Computed values

Q: What does PBEsol give for the band of the O-H stretch of weakly hydrogen-bonded OH bonded to Si (the higher in wavenumber of 2 such; one mode per cell) at the reacting site before the step O-H* + Ir(MeCp)(chd) → O-Ir(chd)* + MeCpH (chd = 1,3-cyclohexadiene) on α-cristobalite SiO$_2$(101) with a single-silanol density of 4.9 nm⁻² (slab model with a cell area of 1.6 nm²) (remark: not checked against measurements)?
A: The infrared intensity per cell for polarization perpendicular to the surface is 1.6 km/mol.